First-principles data

At the HSE12s level, HfCrCN [P2₁/c, No. 14] shows a calculated band gap of 0.00 eV. According to BLYP+D3, Sr2CaNP [Imma] (on the lattice of Sr2CaNAs) has a calculated band gap of 0.63 eV. At the HSE06@PBE level, MoRb₄S₄ [P4̄3m, No. 215] (+2.4% shear deformation between [110] and [001]) shows a calculated band gap of 1.43 eV. At the r2SCAN meta-GGA level, LuHO₂ [P2₁/m, No. 11] shows a calculated band gap of 4.40 eV. According to r2SCAN meta-GGA, Ba₈Te₃SeH₈ [C2/m, No. 12] has a calculated band gap of 2.00 eV. At the HISS level, NiPt₅ [P4/mmm, No. 123] (FM ordering) shows a calculated band gap of 0.00 eV. According to r2SCAN meta-GGA, alpha-molybdenum diboride [P6/mmm, No. 191] (+0.5% [11̄00] uniaxial strain) has a calculated band gap of 0.00 eV. In experiments on unstrained MoB2 (hexagonal, P6/mmm), the band gap is 0 eV (metallic, no gap). At the HISS level, FeCoSi [Pnma] shows a calculated band gap of 0.00 eV. At the DFT-LDA level, MoV₂Ge [Ama2, No. 40] (in the V₂MoSi lattice) shows a calculated band gap of 0.00 eV. At the r2SCAN meta-GGA level, Ga₂Sc₃N₅ [I4̄m2, No. 119] shows a calculated band gap of 2.47 eV. According to r²SCAN50, C₂H₈MgN₂O₄S₂ [P2₁/c, No. 14] (external pressure of 8 GPa) has a calculated band gap of 7.78 eV. According to HSEsol, Sn₂Pd₂Nd [I4/mmm, No. 139] has a calculated band gap of 0.00 eV. According to DFT (PBEsol), AlGa₂P₃ [Cm, No. 8] has a calculated band gap of 1.45 eV. According to DFT-LDA, AgF2H [R-3m] has a calculated band gap of 0.99 eV. According to DFT-LDA, VKN₂ [Fd3̄m, No. 227] has a calculated band gap of 0.51 eV. At the r2SCAN meta-GGA level, NaZnSb [P4/nmm] (+3% biaxial strain in the (001) plane, other dimensions held) shows a calculated band gap of 0.00 eV. At the MS-PBEl level, Tl3AlSn4 [Cmmm] shows a calculated band gap of 0.00 eV. According to HSE06 hybrid DFT, CuHgO [P2₁/m, No. 11] (in the InCuO lattice) has a calculated band gap of 0.43 eV. According to BEEF-vdW, platinum(IV) sulfide [P3̄m1, No. 164] (in the NiS₂ lattice) has a calculated band gap of 0.48 eV. When unstrained PtS2 (phase not stated) is measured, the band gap is 1.03 eV (indirect). According to HSE06 hybrid DFT, LiCsTeBr₄Cl₂ [C2, No. 5] (external pressure of 2 GPa) has a calculated band gap of 3.25 eV. At the AM05 level, Ge₂TeS₃ [C2, No. 5] (+1% [010] uniaxial strain) shows a calculated band gap of 1.61 eV. According to HSE06 hybrid DFT, Sn₂Pb₂AsSb₃ [C2, No. 5] (in the Cd₂Sn₂AsSb₃ lattice) has a calculated band gap of 0.00 eV. According to HSE12, Ag₄Ni [Immm, No. 71] (in the AuAg₄ lattice) has a calculated band gap of 0.00 eV. At the DFT-LDA level, ScAuAl [P-62c] (+1.6% biaxial strain in the (10-10) plane) shows a calculated band gap of 0.00 eV.